First-principles data

| Formula | Symmetry | Case | Functional | Remark | ΔHf [eV/atom] |
|---|---|---|---|---|---|
| Mg3CdPb2O8 | R-3m | - | PBE+D3(BJ) | doubtful: it includes the strain energy of another functional's geometry | -1.65 |
| ordered WSe1.5Te0.5 | C2/m | sheet, 1L | PBE | doubtful: it includes the strain energy of another functional's geometry | -0.39 |
| Al3Ga3Sb2As4 | P3m1 | - | optB88-vdW | doubtful: it includes the strain energy of another functional's geometry | -0.35 |
| HfTiCu2Ge2 | I4mm | - | PBEsol | - | -0.53 |